Q: What does HSE give for the carbon–zirconium complex ($\mathrm{C_{O}}$–$\mathrm{Zr_{Hf}}$) in monoclinic hafnium oxide (charge -1, spin 1/2, on the O site with 4 Hf at a mean 2.20 Å, about C1 symmetry, nucleus: O with 4 Hf at 2.13 to 2.28 Å, 2.66 Å from the atom with the most spin) (remark: this charge is never the stable one)?
A: The isotropic part of the ¹⁷O hyperfine tensor is -8.89 MHz, the A$_{dip}$(¹⁷O) (A∥ = A$_{iso}$ + 2A_dip) is -4.65 MHz, the ¹⁷O nuclear quadrupole coupling e²Qq/h is -0.80 MHz, the quadrupole asymmetry parameter is 0.55, the Voronoi atomic spin population ρ is 0.027 electrons and the N$_{s}$↑ − N$_{s}$↓ in the atom's PAW sphere is 0.001 electrons.

Task: estimate the DD-PBE0 on HSE06 geometries result for interstitial H next to interstitial H in θ-Al2O3 (C2/m) (charge -1, spin 1/2, about C1 symmetry, nucleus: O with 1 H at 1.50 Å and 3 Al at 1.84 to 1.92 Å, 1.5 Å from the atom with the most spin) (remark: this charge is never the stable one).
Answer: isotropic part of the ¹⁷O hyperfine tensor -142 MHz, A$_{dip}$(¹⁷O) (A∥ = A$_{iso}$ + 2A_dip) -37.2 MHz, ¹⁷O nuclear quadrupole coupling e²Qq/h -0.95 MHz and Voronoi atomic spin population ρ 0.223 electrons

Q: What does DD-PBE0 on HSE06 geometries give for the chlorine–tantalum complex ($\mathrm{Cl_{O}}$–$\mathrm{Ta_{Zr}}$) in baddeleyite (zirconia) (charge +1, spin 1/2, on the O site with 3 Zr at a mean 2.09 Å, about C1 symmetry, nucleus: O with 2 Zr at 2.08 to 2.11 Å and 1 Ta at 2.10 Å, 2.1 Å from the atom with the most spin)?
A: The isotropic part of the ¹⁷O hyperfine tensor is 2.27 MHz, the A$_{dip}$(¹⁷O) (A∥ = A$_{iso}$ + 2A_dip) is -4.76 MHz, the ¹⁷O nuclear quadrupole coupling e²Qq/h is -2.44 MHz and the Voronoi atomic spin population ρ is 0.050 electrons.

Q: What does DD-PBE0 on HSE06 geometries give for gallium-site beryllium ($\mathrm{Be_{Ga}}$) in β-gallium oxide (charge +1, spin 1, on the Ga site with 4 O at a mean 1.84 Å, about C1 symmetry, nucleus: O with 1 Be at 1.79 Å and 2 Ga at 2.15 to 2.18 Å, with the most spin) (remark: a lower, rearranged state exists)?
A: The isotropic part of the ¹⁷O hyperfine tensor is -28.7 MHz, the A$_{dip}$(¹⁷O) (A∥ = A$_{iso}$ + 2A_dip) is -66.4 MHz, the ¹⁷O nuclear quadrupole coupling e²Qq/h is -14.3 MHz and the Voronoi atomic spin population ρ is 0.934 electrons.

Task: estimate the PBEsol on HSE06 geometries result for the yttrium–hydrogen complex ($\mathrm{Y_{Hf}}$–$\mathrm{H_{i}}$) in ordered Hf$_{0.5}$Zr$_{0.5}$O$_{2}$ (Pc, No. 7) (polar orthorhombic phase, Hf and Zr in alternate (001) planes, charge +1, spin 1/2, about C1 symmetry, nucleus: O with 2 Zr at 2.08 to 2.15 Å, 1 Hf at 2.17 Å and 1 Y at 3.06 Å, 2.74 Å from the atom with the most spin).
Answer: isotropic part of the ¹⁷O hyperfine tensor -5.79 MHz, A$_{dip}$(¹⁷O) (A∥ = A$_{iso}$ + 2A_dip) -11.7 MHz, ¹⁷O nuclear quadrupole coupling e²Qq/h 0.84 MHz and Voronoi atomic spin population ρ 0.075 electrons